Calculated properties

Crystal & System & Functional & Remark & Result \\
\hline
freestanding HfO₂ membrane with (111) faces and 3 cation layers, derived from the polar oIII polymorph (Pca2_1) & polar axis c, in-plane lattice relaxed, with areas as cut, bare & r2SCAN+rVV10 & not checked against measurements & energy of the crystal that it was cut from relative to the bulk monoclinic (P21/c) phase 44.8 meV per cation; vacuum level at the polarization's positive face minus that at its negative face -1.39 eV \\
a free-standing (110) film of 5 cation layers cut from cubic (Fm-3m) ZrO2 & bare, held to its symmetry & HSE06 on r2SCAN+rVV10 geometries & not checked against measurements & energy of the crystal that it was cut from relative to the bulk monoclinic (P21/c) phase 169.9 meV per cation \\
free-standing (110) slab of tetragonal (P42/nmc) Hf₀.₅Zr₀.₅O₂ with 6 cation layers & indexed on a 3.6 × 3.6 × 5.2 Å cell, Hf and Zr in alternate planes, with 1 × (O replaced by NH) on each face per 26 Å² cell & PBEsol on r2SCAN+rVV10 geometries & not checked against measurements & energy of the crystal that it was cut from relative to the bulk monoclinic (P21/c) phase 106.6 meV per cation \\